NiSnV2O8 (space group C2/m) | PET-OMat-S (machine-learned potential) | lowest optical-branch frequency at the BZ center (negative for an imaginary mode): 136.2 1/cm
ferruccite (sodium fluoborate) | DFT (r2SCAN) (remark: without LO-TO splitting) | highest optical phonon frequency at Γ: 1106 1/cm
BaPb2Ti3O9 (space group Cmmm) | DFT (PBE) | theoretical E_g (direct): 1.867 eV
Sn3Ge (space group C2/c) | DFT (PBEsol) | electronic density of states near the Fermi level (within about 0.2 eV): 0.502 states/eV per atom
HfZrGe2O8 (space group I-4) | DFT (r2SCAN) | electron band mass: 0.95 m₀
InGaSSe (space group P-6m2), under uniaxial strain of -3% in the [0001] direction | SevenNet-0+D3(BJ) (machine-learned potential) | lowest optical-branch frequency at the BZ center (negative for an imaginary mode): 22.37 1/cm
10H-carborundum (space group P3m1) | DFT (PBEsol) | a-axis length: 3.079 angstrom | c-axis length: 25.18 angstrom | volumetric mass density: 3.221 g/cc | average nearest-neighbour interatomic distance: 1.885 angstrom | shortest interatomic distance involving Si: 1.884 angstrom [experiment: a = 3.079, c = 25.184 Å (α-SiC X, hexagonal); SiC (4H, P63mc): density 3.208 g/cm³ (288 K)]
L12-ordered NiPt3 | DFT (PBEsol) | volume: 14.0 Å³ per atom
Be2MgZn2O5 (space group Cm), biaxial ε_∥ = -3%, (001) plane | DFT (PBEsol) | electron band mass: 0.35 m₀
Mo3WS8 (space group Imm2) | SCAN | theoretical bandgap energy: 0.91 eV
PbTi2SnO6 (space group P4/mmm), under 6 GPa | DFT (r2SCAN) | a-axis length: 3.887 angstrom | c-axis length: 7.774 angstrom | volumetric mass density: 7.317 g/cc | average nearest-neighbour interatomic distance: 2.101 angstrom | minimum distance from O to its nearest neighbors: 1.934 angstrom | d_max from O to its first coordination shell: 1.953 angstrom
Ba4TlCdSn2 (space group R-3m) | DFT (PBE) | volume: 38.6 Å³ per atom